When gaseous PbF2 (name: lead difluoride) is calculated with ωB97X-D3(BJ), the center-to-ligand Pb-F separation is 2.039 angstrom and the fluorine–lead–fluorine angle is 96 degrees. We ran r2SCAN+rVV10 on the removal of one surface atom as Mo(g) on molybdenum (110) surface, bare before adsorption, with 3.6 × 10¹⁴ H atoms/cm² adsorbed (0.84 nm² supercell) (remark: not checked against measurements; an upper bound) and found that its lowest removal energy found among the sites, with any ligands supplied by the surface is 7.56 eV. When a Mg interstitial in zircon-type HfSiO4 (most stable configuration on the diffusion path) is calculated with r2SCAN (remark: not checked against measurements), the lowest eigenvalue of the elastic dipole tensor in charge state +2, with the Fermi level at the VBM (positive for lattice expansion) is 6.1 eV, the elastic dipole P_mid (intermediate eigenvalue, positive for outward expansion of the crystal), charge +2, E_F = VBM is 10.0 eV and the most positive principal value of the elastic dipole tensor for charge state +2, Fermi level pinned at the VBM (positive for an expansive defect) is 18.5 eV. We ran PBEsol ΔSCF on r2SCAN+rVV10 geometries on an O atom (bonded to N) of intact adsorbed NO on Ru(0001)-(2×2) with 0.25 ML of O in hcp sites (adsorption density 0.99 nm⁻²) and found that its BE(O 1s) relative to the Fermi edge with single-line experimental calibration is 532.32 eV. When the aqueous cleavage of the Ge-Si bond of Ge(OSiH3)2(SiH3)-SiH3 (a cluster model of SiGe under its native oxide) by HF (extra explicit waters: 3, etchant: 1 M, mechanism: associative) is calculated with r2SCAN-D4/SMD//B3LYP-D4 (remark: this method missed its lab check; in ωB97M-V/SMD it lies below a neighboring minimum, so is no barrier from that side), the G(TS1) − ΣG(isolated reactants) at 25 °C (Ge–F bond formation and 2 H transfers) is 34.3 kJ mol⁻¹. When near-interface oxygen vacancy in a-ZrO2/a-Al2O3 (0.6 Å from interface 2 in a-ZrO2, coordinated by 1 Al and 3 Zr) is calculated with HSE06 (remark: one site in one model; a nearby site is lower; a lower state of another sort isn't counted; a lower structure may be missing; this method missed its lab check), the effective Hubbard correlation energy U of the defect at charge +1 is -0.05 eV. When a single H atom trapped in an O vacancy in low-density amorphous InGaZnO4 (4.75 g cm⁻³) is calculated with HISS (remark: a learned potential made the glass; not checked against measurements; some of its traps are shallow in r2SCAN, and may ionise in a larger cell), the std. dev. of the charge-state transition level ε(+1/-1) over sites is 0.29 eV and the σ of ε(+1/-1) over sites, after any downhill hop at each charge is 0.27 eV. When Ti(NH2)Br(ads) → TiBr(ads) + NH2(ads) on mixed-terminated (N/Ti) TiN(100) is calculated with rev-vdW-DF2, the Ti-N bond length in the transition state (breaking bond) is 3.49 angstrom, the absolute value of the transition-state imaginary frequency, frozen slab is 145 1/cm, the q_ads(TS), net Bader charge is 0.02 e and the zero-point energy correction to the forward activation energy is -0.03 eV. We ran r2SCAN + T-matrix and Boltzmann transport on a B atom occupying a N lattice site in β-Si3N4 (space group P63/m) (N site at Wyckoff 2c (C_3 axis), q = 0, B relaxed off-site, orientational average) (remark: this method missed its lab check; this method makes the pure crystal's conductivity far too high; a defect's relative effect may be much too large) and found that its defect concentration at which κ_latt(300 K) is 10% below its defect-free value is 1.4e+19 per cm³ and its defect concentration at which κ_latt(300 K) is 50% below its defect-free value is 2.5e+20 per cm³. When the etch step (*Si)(*SiH)2SiH + HF(g) + NH3(g) → (*Si)(*SiH)2SiF + H2(g) + NH3(g) (HF replacing H, with NH3 as the proton's relay) on Si(110) with a monolayer of H (one on each outermost Si atom) (cell area 1.25 nm²) is calculated with HSE06-D3(BJ)//r2SCAN+rVV10 with a CCSD(T) cluster correction (remark: not checked against measurements), the ΔE_ads of the co-adsorbed reactant pair (negative if favorable) is -0.74 eV, the reaction energy from separated reactants to separated products is -0.91 eV, the ΔE (separated reactants → adsorbed products) is -1.13 eV and the energy to remove the two co-adsorbed product molecules to the gas phase is 0.22 eV. When gaseous RhOI2 (name: diiodooxorhodium) is calculated with B2GP-PLYP-D3(BJ)//ωB97X-D3(BJ) (remark: not checked against measurements), the first vertical ionization energy is 8.99 eV, the adiabatic ionisation energy to the rearranged cation is 9.85 eV and the adiabatic electron affinity (AEA) is 3.23 eV. When bis(ethylbenzene)molybdenum adsorbed on a full inhibitor layer of acetylacetone (enol) (bound by Hacac + OH* → C5H7O2* + H2O; 3.6 per nm²), less one molecule per cell, on amorphous Al2O3 with 7.2×10¹⁴ OH/cm² (surface cell area 1.11 nm²) is calculated with r2SCAN+rVV10 (remark: crowded by its periodic images; one patch of a glass that a learned potential made; the slab has a lower form), the closest H···C contact, H of the molecule to C of an inhibitor is 2.63 angstrom, the Δz of the precursor's Mo from the undisturbed layer's top heavy atom, positive above it is 2.0 angstrom and the Bader net charge of the adsorbate is 0.00 e. When w-GaN:Lu with Lu at 8.33% of cation sites ((0001) film, +1% epitaxial strain, one Ga44Lu4N48 SQS supercell) is calculated with LDA (remark: not checked against measurements), the squared thickness-mode coupling factor k_t² is 4.4 %. We ran r2SCAN on a Zn atom (bonded to 4 O; 3.73 Å from the defect) at interstitial H (charge -1; as a hydroxyl; nearest metals Zn at 2.5 Å, In at 2.7 Å, Ga at 2.7 Å, Ga at 2.9 Å and Ga at 3.0 Å) in amorphous In-Ga-Zn oxide (In:Ga:Zn = 2:1:2) (remark: not checked against measurements; a learned potential made the glass; it may ionize in a larger cell; metals trap two of the electrons, and in HSE06 such forms are almost never as stable as charge +1; includes a lasting rearrangement of the glass; without the cell's charged background, about 0.2 eV higher per unit of positive charge; with the core hole its sign may differ) and found that its Zn 1s binding energy shift without final-state effects, relative to the Zn average in the defect-free film is -0.29 eV and its initial-state ΔBE(Zn 1s) vs. the same atom without the defect is -0.09 eV. We ran LDA on polar orthorhombic (Pca21) ZrO2 with La on 6.25% of the cation sites and compensating vacancies on 1.56% of the O sites ((001) film at -3% biaxial strain, one quasi-random Zr30La2O63 cell) (remark: not checked against measurements) and found that its a lattice parameter is 5.082 angstrom, its unit-cell edge b is 4.890 angstrom and its c-axis lattice parameter is 5.196 angstrom. We ran PBEsol on S on O's site in wurtzite ZnO (space group P63mc) (neutral) and found that its sulfur–zinc distance for the 3 closest zinc neighbors is 2.22 angstrom, its longitudinal force constant Φ_L(S–Zn) for the 3 Zn atoms nearest to S is 7.4 eV/Å², its distance between S and its 4th closest Zn neighbour is 2.24 angstrom and its k_stretch(S–Zn) for the 4th nearest Zn is 6.6 eV/Å². When the reaction Sc(acac)* + H* → Sc* + Hacac* on Sc/Si-terminated ScSi(010) (axes c < a < b) (Hacac: acetylacetone (enol), acac: acetylacetonate) is calculated with rev-vdW-DF2 (remark: this method missed its lab check; the program warned about an electronic state; the saddle is only one stage's, and another may be higher; DFT didn't follow the whole path), the ΔE‡ from the separately adsorbed reactants is 3.32 eV. When the gas-phase dissociative electron attachment e⁻ + AsCl2(OEt) → AsCl(OEt)⁻ + Cl is calculated with PBE0-D3(BJ)//ωB97X-D3(BJ) (remark: not checked against measurements), the thermochemical threshold at 0 K is 2.14 eV. When Ru6 cluster on defective freestanding 1L-MoS2, with 1 of every 16 top-face S atoms missing (most stable structure located, not reacted with the substrate) is calculated with rev-vdW-DF2 (remark: the same calculation in r2SCAN+rVV10 missed its lab check), the per-atom energy with the bulk metal as zero is 2.10 eV and the cohesive energy per atom of the adsorbed cluster, including its bonding to the surface, vs. free atoms (positive = bound) is 5.06 eV. We ran optB88-vdW//r2SCAN+rVV10 on the reaction WF6 → WF5* + F* at a full inhibitor layer of bis(dimethylamino)dimethylsilane (bound by SiMe2(NMe2)2 + H* → SiC4H12N* + C2H7N; 2.1 per nm²), less one molecule per cell, on amorphous SiO2 with 4.1 OH per nm² (1.45 nm² cell) (remark: not checked against measurements; a product has no bond to the surface, and might desorb; one patch of a glass that a learned potential made; the reference layer relaxed to a lower form; the slab has a lower form) and found that its reaction energy before product desorption, relative to the separated reactants is -0.97 eV. When the reaction cyclo[C(CH3)(O)CHCHCHCH]* → (MeCp)* + O* on Rh(111) is calculated with harmonic transition-state theory on RPBE//rev-vdW-DF2, the log10(k_1/s⁻¹), forward step, T = 200 °C is 7.1, the log10(k_1/s⁻¹), forward step, T = 300 °C is 8.2, the log10(k_1/s⁻¹), forward step, T = 400 °C is 8.9 and the log10 of the reverse reaction rate per site in s⁻¹ at unit coverages and 300 °C is 0.3. We ran ωB97M-V//PBE0-D3(BJ) on the gas-phase reaction SiHMe(OEt)2 + NH3 → SiMe(NH2)(OEt)2 + H2 (remark: not checked against measurements; the barrier from the reactants' complex may be much higher) and found that its enthalpy of activation at 298 K (one step, relative to separated reactants) is 145.8 kJ mol⁻¹, its single-step activation free energy from separated reactants at 298 K and 1 bar is 195 kJ mol⁻¹, its single-step activation free energy from separated reactants at 500 K and 1 bar is 228 kJ mol⁻¹ and its single-step activation free energy from separated reactants at 700 K and 1 bar is 261 kJ mol⁻¹. We ran r2SCAN+rVV10 on rescaled r2SCAN geometries on F trapped at a vacancy in Ir (space group Fm-3m) (vacancies in equilibrium, under 1 bar each of HF and H2, if no compound forms) (remark: not checked against measurements) and found that its log₁₀ solubility of F (F/host atomic ratio) at 100 °C is -64.1, its log₁₀ solubility of F (F/host atomic ratio) at 400 °C is -36.9 and its log₁₀ solubility of F (F/host atomic ratio) at 800 °C is -24.2. When the gas-phase reaction [MoO2Cl2]2 → 2 MoO2Cl2 is calculated with PBE0-D3(BJ) (remark: not checked against measurements; the dimer is a loose pair), the ΔH_diss at 298 K is 23.9 kJ mol⁻¹ and the molar reaction entropy Δ_rS_m at 298 K and 1 bar is 167 J/(mol K). When an O atom (bonded to 3 Ga; 2.61 Å from the defect) at an O vacancy holding one H (charge -1; as H on metal; the missing O was bonded to 3 Ga; nearest metals Ga at 1.7 Å, Ga at 1.8 Å, Ga at 2.5 Å, Ga at 3.0 Å and Ga at 3.7 Å) in amorphous Ga2O3 (a-Ga2O3) is calculated with r2SCAN (remark: such values missed their lab check; a learned potential made the glass; metals trap two of the electrons, and in HSE06 such forms are almost never as stable as charge +1; the sign means little, as η is near 1), the ¹⁷O QCC (C_Q) is 2.97 MHz and the EFG tensor asymmetry is 0.96. We ran LAK + Landauer transport on Ru at the Σ11 [1-10] symmetric tilt grain boundary with (113) boundary plane in fcc Cu (taking the place of copper atoms, 4.72 solute atoms per square nanometre) (remark: the same calculation in r2SCAN missed its lab check on pure metals' clean boundaries; the solute hardly binds there; the solute's site lies off the boundary plane; may not be converged) and found that its impurity-induced excess boundary resistance (resistance × area) is 0.538 fΩ m², its RA is 0.605 fΩ m², its mean electron reflection probability is 40.6 % and its Landauer G/A is 0.6716 ×10¹⁵ S/m². When the gas-phase reaction WOI4 → WI4 + O is calculated with a collision-limit estimate on ωB97M(2)//PBE0-D3(BJ) with Lindemann falloff (remark: not checked against measurements), the log10 of the upper-bound first-order rate constant (s⁻¹) at 300 °C under 100 Pa of N2 is -34.2. We ran r2SCAN on an O atom (neighbours Ga at 1.85 Å (which has 3 O), In at 2.14 Å (5 O), In at 2.19 Å (6 O); 3.09 Å from the defect) at an O vacancy (charge +1; the missing O was bonded to 3 Ga; nearest metals Ga at 1.6 Å, Ga at 1.8 Å, Ga at 2.4 Å, Ga at 3.6 Å and Ga at 3.7 Å) in amorphous In-Ga-Zn oxide (In:Ga:Zn = 1:4:1) (remark: a learned potential made the glass; this form is never the stable one in HSE06) and found that its s-like net spin within the atom's PAW radius is 0.005 electrons and its p contribution to the atom's net spin in its projector augmented-wave (PAW) sphere is 0.057 electrons. We ran a collision-limit estimate on PBE0-D3(BJ) on the gas-phase reaction Nb(nPr)F4 → NbF4 + nPr (remark: not checked against measurements) and found that its upper bound on log10(k∞/s⁻¹) at 200 °C is -3.5, its upper bound on log10(k∞/s⁻¹) at 300 °C is 0.6 and its upper bound on log10(k∞/s⁻¹) at 400 °C is 3.5. When the reaction PH3(g) → PH2* + H* (dissociative adsorption) at the two atoms of one dimer (bare Si and bare Si) on clean Si(001)-2×1 having a lone carbon atom in the subsurface position just under the site (2.36 nm² supercell) is calculated with HSE06-D3(BJ)//r2SCAN+rVV10 (remark: r2SCAN+rVV10 missed its lab check on barriers; the adsorbed state is at another site), the activation barrier relative to the adsorbed state is 0.74 eV. We ran PBEsol ΔSCF on r2SCAN geometries on the mean line of the regular Ru atoms inside the electrode in a stack of a-HfO2 between ruthenium (0001) contacts (remark: one small model of the interface; the stack has a lower, rebuilt form) and found that its Ru 3d binding-energy shift from gaseous RuO4 (Fermi-level reference for the solid, vacuum-level reference for the gas) is -14.58 eV. When HF-induced Si–N bond scission at the Si(OH)2-NH unit of the silicon nitride model ring Si(OH)2NH(SiH2NH)3 in water (3 added explicit waters, c(etchant) = 1 mol/L, associative path instead of the lowest path located) is calculated with ωB97M-V/C-PCM//B3LYP-D4 (remark: this method missed its lab check; ωB97M-V's Si-N barriers are far below those from measured etch rates), the overall free-energy barrier ΔG‡ (25 °C, largest climb from the reactants or any earlier minimum) is 62.9 kJ mol⁻¹.